Computed values

(010)-oriented GeSiTi surface (space group Fdd2, #43), thickness t = 6.5 Å / DFT (PBEsol) / average DOS within approximately ±0.2 eV of the Fermi level: 0.997 states/eV per atom
1T-lithium titanium disulfide / DFT (PBEsol) / average DOS within approximately ±0.2 eV of the Fermi level: 0.489 states/eV per atom / average band velocity magnitude at E_F: 3.880 10⁵ m/s